Computed values

Crystal & Space group & System & Method & Calculated Eg [eV] \\
\hline
Sr2CdO3 & Immm & - & PBEsol & 1.84 \\
NaO2Cl & C2/c & ε_[001] = -0.5%, uniaxial & DD-RSH-CAM & 7.26 \\
K2NiF4-type calcium orthosilicate & - & - & HSE12 & 6.68 \\
ordered Mg0.6Zn0.4Se0.4Te0.6 & R3m & biaxial ε∥ = +1%, (10-10) plane & DD-RSH-CAM & 2.30 \\